Simulation summary

## TaNbC (P3m1)
revTPSS results
net moment: 0.00 μB/atom